wurtzite GaN (P63mc, #186), F-for-N substitution (F_N), neutral, off-site F, vacancy–interstitial-like, defect concentration 1×10²⁰ cm⁻³, 300 K, RTA by PBEsol (partly with r2SCAN force constants) + T-matrix and Boltzmann transport (remark: the same calculation in r2SCAN missed its lab check) -> phonon frequency (below which 50% of the heat is carried) 3.0 THz, phonon mean free path (below which 50% of the heat is carried) 100 nm
4H-SiC, polytype: 4H, temperature: 300 K, relaxation-time approx. by r2SCAN + Boltzmann transport (3- and 4-phonon and isotope scattering) -> phonon frequency (below which 10% of the heat is carried) 1.5 THz, phonon frequency (below which 50% of the heat is carried) 4.9 THz, phonon frequency (below which 90% of the heat is carried) 11 THz
Si-I, C interstitial (C_i), defect charge +1, spin moment 1 μB, 1×10²⁰ defects per cm³, 300 K, BTE-RTA, phonon-electron scattering not included by r2SCAN + T-matrix and Boltzmann transport (remark: this method missed its lab check on dopants that give free carriers; leaves out scattering by the defect's spin or reorientation) -> phonon frequency (below which 50% of the heat is carried) 1.5 THz, phonon mean free path (below which 50% of the heat is carried) 1300 nm
2H-AlN, Ga-for-Al substitution (Ga_Al), defect charge q = 0, n_def = 1 × 10^20 cm^-3, T = 300 K, RTA solution by HSE06 (partly with r2SCAN force constants) + T-matrix and Boltzmann transport (remark: the same calculation in r2SCAN missed its lab check) -> phonon frequency (below which 50% of the heat is carried) 3.5 THz, phonon mean free path (below which 50% of the heat is carried) 430 nm
3C-GaP, As-for-Ga substitution (As_Ga), q = +2, defect density 1×10²⁰ cm⁻³, RTA at 300 K, without phonon-carrier scattering by HSE06 (partly with r2SCAN force constants) + T-matrix and Boltzmann transport (remark: the same calculation in r2SCAN missed its lab check on dopants that give free carriers; the defect's scattering is probably a little low) -> phonon frequency (below which 50% of the heat is carried) 1.9 THz, phonon mean free path (below which 50% of the heat is carried) 880 nm
zinc-blende InP (F-43m), Cl on P's site, charge +2, no free-carrier scattering, 1e20 defects/cm³, 300 K, relaxation-time approximation by PBEsol (partly with r2SCAN force constants) + T-matrix and Boltzmann transport (remark: the same calculation in r2SCAN missed its lab check on dopants that give free carriers; the defect's scattering is probably a little low) -> phonon frequency (below which 50% of the heat is carried) 0.90 THz, phonon mean free path (below which 50% of the heat is carried) 400 nm
rhombohedral ZnInGaO4 (R3m, #160), Ta-for-Zn substitution (Ta_Zn), modeled as ordered, q = +3 defects at 1E20/cm³, 300 K, single-mode relaxation-time approximation, no phonon scattering by electrons or holes by PBEsol (partly with r2SCAN force constants) + T-matrix and Boltzmann transport (remark: the same calculation in r2SCAN missed its lab check on dopants that give free carriers; the defect's scattering is probably a little low; the real, disordered material conducts heat much less well) -> phonon frequency (below which 50% of the heat is carried) 1.2 THz, phonon mean free path (below which 50% of the heat is carried) 270 nm
rock-salt MgO, at 300 K within the relaxation time approximation by PBEsol (partly with r2SCAN force constants) + Boltzmann transport (3- and 4-phonon and isotope scattering) -> phonon frequency (below which 10% of the heat is carried) 1.2 THz, phonon frequency (below which 50% of the heat is carried) 6.5 THz, phonon frequency (below which 90% of the heat is carried) 12 THz
C (Fd-3m), N on C's site, charge -1, no free-carrier scattering, 1e20 defects/cm³, 300 K, relaxation-time approximation by PBEsol (partly with r2SCAN force constants) + T-matrix and Boltzmann transport (remark: the same calculation in r2SCAN missed its lab check on dopants that give free carriers; from a small supercell, whose images affect the defect strongly) -> phonon frequency (below which 50% of the heat is carried) 7.2 THz, phonon mean free path (below which 50% of the heat is carried) 1100 nm
zinc-blende BN, C-for-N substitution (C_N), q = -1, defect density 1×10²⁰ cm⁻³, RTA at 300 K, without phonon-carrier scattering by HSE06 (partly with r2SCAN force constants) + T-matrix and Boltzmann transport (remark: the same calculation in r2SCAN missed its lab check on dopants that give free carriers; the defect's scattering is probably a little low) -> phonon frequency (below which 50% of the heat is carried) 11 THz, phonon mean free path (below which 50% of the heat is carried) 330 nm
α-Ga2O3 (R-3c, #167), Ta-for-Ga substitution (Ta_Ga), q = +2, defect density 1×10²⁰ cm⁻³, RTA at 300 K, without phonon-carrier scattering by PBEsol (partly with r2SCAN force constants) + T-matrix and Boltzmann transport (remark: the same calculation in r2SCAN missed its lab check on dopants that give free carriers; the defect's scattering is probably a little low) -> phonon frequency (below which 50% of the heat is carried) 2.2 THz, phonon mean free path (below which 50% of the heat is carried) 58 nm
zinc-blende AlP (F-43m, #216), V_P, q = +3, defect density 1×10²⁰ cm⁻³, RTA at 300 K, without phonon-carrier scattering by PBEsol (partly with r2SCAN force constants) + T-matrix and Boltzmann transport (remark: the same calculation in r2SCAN missed its lab check on dopants that give free carriers; the defect's scattering is probably a little low; a lower structure may have been missed; this charge state may not be the stable one) -> phonon frequency (below which 50% of the heat is carried) 1.7 THz, phonon mean free path (below which 50% of the heat is carried) 230 nm
zinc-blende Ge0.5Si0.5, Re-for-Si substitution (Re_Si), modeled as ordered, q = -1 defects at 1E20/cm³, 300 K, single-mode relaxation-time approximation, no phonon scattering by electrons or holes by r2SCAN + T-matrix and Boltzmann transport (remark: this method missed its lab check on dopants that give free carriers; the real, disordered material conducts heat much less well) -> phonon frequency (below which 50% of the heat is carried) 1.5 THz, phonon mean free path (below which 50% of the heat is carried) 220 nm
rutile SnO2 (P42/mnm, #136), Fe interstitial (Fe_i), defect charge +3, spin moment 5 μB, concentration 1·10²⁰ cm⁻³, RTA solution at T = 300 K, neglecting scattering by free electrons and holes by PBEsol (partly with r2SCAN force constants) + T-matrix and Boltzmann transport (remark: the same calculation in r2SCAN missed its lab check on dopants that give free carriers; the defect's scattering is probably a little low; leaves out scattering by the defect's spin or reorientation; rough, as an atom is too loosely held to be harmonic) -> phonon frequency (below which 50% of the heat is carried) 2.4 THz, phonon mean free path (below which 50% of the heat is carried) 51 nm
cubic GaAs, Zr-for-Ga substitution (Zr_Ga), q = +1, defect density 1×10²⁰ cm⁻³, RTA at 300 K, without phonon-carrier scattering by r2SCAN + T-matrix and Boltzmann transport (remark: this method missed its lab check on dopants that give free carriers; the defect's scattering is probably a little low) -> phonon frequency (below which 50% of the heat is carried) 1.6 THz, phonon mean free path (below which 50% of the heat is carried) 120 nm
zinc-blende BP (F-43m, #216), Sn-for-B substitution (Sn_B), q = +1, defect density 1×10²⁰ cm⁻³, RTA at 300 K, without phonon-carrier scattering by HSE06 (partly with r2SCAN force constants) + T-matrix and Boltzmann transport (remark: the same calculation in r2SCAN missed its lab check on dopants that give free carriers; from a small supercell, whose images affect the defect strongly) -> phonon frequency (below which 50% of the heat is carried) 6.1 THz, phonon mean free path (below which 50% of the heat is carried) 94 nm
cubic BAs, O-for-As substitution (O_As), net charge -1, 2 unpaired e⁻, O relaxes away from the ideal site, 1E20 defects/cc, no scattering by free electrons or holes, 300 K, single-mode relaxation time approximation by PBEsol (partly with r2SCAN force constants) + T-matrix and Boltzmann transport (remark: the same calculation in r2SCAN missed its lab check on dopants that give free carriers; leaves out scattering by the defect's spin or reorientation; from a small supercell, whose images affect the defect strongly) -> phonon frequency (below which 50% of the heat is carried) 1.9 THz, phonon mean free path (below which 50% of the heat is carried) 550 nm
monoclinic HfO2, Ca-for-Hf substitution (Ca_Hf), q = -2, defect density 1×10²⁰ cm⁻³, RTA at 300 K, without phonon-carrier scattering by PBEsol (partly with r2SCAN force constants) + T-matrix and Boltzmann transport (remark: the same calculation in r2SCAN missed its lab check on dopants that give free carriers; the defect's scattering is probably a little low; the host's anharmonic force constants fit less well than usual) -> phonon frequency (below which 50% of the heat is carried) 2.1 THz, phonon mean free path (below which 50% of the heat is carried) 43 nm
alpha-Al2O3, As-for-O substitution (As_O), q = -1, defect density 1×10²⁰ cm⁻³, RTA at 300 K, without phonon-carrier scattering by PBEsol (partly with r2SCAN force constants) + T-matrix and Boltzmann transport (remark: the same calculation in r2SCAN missed its lab check on dopants that give free carriers; the defect's scattering is probably a little low) -> phonon frequency (below which 50% of the heat is carried) 4.0 THz, phonon mean free path (below which 50% of the heat is carried) 37 nm
diamond-cubic Ge (Fd-3m, #227), substitutional Hf impurity (Hf_Ge), neutral, off-site Hf, vacancy–interstitial-like, defect concentration 1×10²⁰ cm⁻³, 300 K, RTA by HSE06 (partly with r2SCAN force constants) + T-matrix and Boltzmann transport (remark: the same calculation in r2SCAN missed its lab check; rough, as its electronic state depends on the k-points) -> phonon frequency (below which 50% of the heat is carried) 0.62 THz, phonon mean free path (below which 50% of the heat is carried) 650 nm
bixbyite In2O3 (Ia-3), interstitial H, charge +1, no free-carrier scattering, 1e20 defects/cm³, 300 K, relaxation-time approximation by HSE06 (partly with r2SCAN force constants) + T-matrix and Boltzmann transport (remark: the same calculation in r2SCAN missed its lab check on dopants that give free carriers; the defect's scattering is probably a little low) -> phonon frequency (below which 50% of the heat is carried) 1.5 THz, phonon mean free path (below which 50% of the heat is carried) 130 nm
cubic AlAs, Zn interstitial (Zn_i), q = +2, defect density 1×10²⁰ cm⁻³, RTA at 300 K, without phonon-carrier scattering by PBEsol (partly with r2SCAN force constants) + T-matrix and Boltzmann transport (remark: the same calculation in r2SCAN missed its lab check on dopants that give free carriers; the defect's scattering is probably a little low) -> phonon frequency (below which 50% of the heat is carried) 1.4 THz, phonon mean free path (below which 50% of the heat is carried) 480 nm
wurtzite ZnO (P63mc), As on Zn's site, charge +3, no free-carrier scattering, 1e20 defects/cm³, 300 K, relaxation-time approximation by HSE06 (partly with r2SCAN force constants) + T-matrix and Boltzmann transport (remark: the same calculation in r2SCAN missed its lab check on dopants that give free carriers; the defect's scattering is probably a little low) -> phonon frequency (below which 50% of the heat is carried) 1.5 THz, phonon mean free path (below which 50% of the heat is carried) 240 nm
beta-Si3N4, Zr-for-Si substitution (Zr_Si), defect charge q = 0, n_def = 1 × 10^20 cm^-3, T = 300 K, RTA solution by r2SCAN + T-matrix and Boltzmann transport (remark: this method missed its lab check; may not be converged in the phonon mesh; this method makes the pure crystal's conductivity far too high) -> phonon frequency (below which 50% of the heat is carried) 2.6 THz, phonon mean free path (below which 50% of the heat is carried) 300 nm
zinc-blende InAs (F-43m, #216), P-for-In substitution (P_In), q = +2, defect density 1×10²⁰ cm⁻³, RTA at 300 K, without phonon-carrier scattering by r2SCAN + T-matrix and Boltzmann transport (remark: this method missed its lab check on dopants that give free carriers; the defect's scattering is probably a little low; the host's gap nearly or wholly closes in this functional) -> phonon frequency (below which 50% of the heat is carried) 0.96 THz, phonon mean free path (below which 50% of the heat is carried) 430 nm
zinc-blende AlSb, V_Sb, q = +3, defect density 1×10²⁰ cm⁻³, RTA at 300 K, without phonon-carrier scattering by HSE06 (partly with r2SCAN force constants) + T-matrix and Boltzmann transport (remark: the same calculation in r2SCAN missed its lab check on dopants that give free carriers; the defect's scattering is probably a little low; a lower structure may have been missed; this charge state may not be the stable one) -> phonon frequency (below which 50% of the heat is carried) 0.87 THz, phonon mean free path (below which 50% of the heat is carried) 330 nm